DFT results

HfNbMn₂ in P4/mmm
functional: OFR2
magnetic moment: 0.1 μB/atom

Co₄Fe₂AlGa in P4/mmm, superlattice, 1/1 stacking
functional: PBEsol+SOC
magnetic moment: 1.2 μB/atom

CrFeIrPt in Pmm2, superlattice, 2/2 stacking
functional: r2SCAN
remark: not the ground state
magnetic moment: 1.7 μB/atom

Ti₄MnCr in Cmme, superlattice, 2/2 stacking
functional: r2SCAN
magnetic moment: 0.3 μB/atom

GdAl₂ in Fd-3m
functional: r2SCAN
magnetic moment: 2.5 μB/atom
expt.: saturation moment per atom 2.33 μB (C15)

LaCo in P6₃/mmc
functional: WC
remark: doubtful
magnetic moment: 0.3 μB/atom

MoIrCo2 in Ama2
functional: r2SCAN
magnetic moment: 0.5 μB/atom

CoNi₃S₄ in P-43m
functional: r2SCAN+rVV10
magnetic moment: 0.2 μB/atom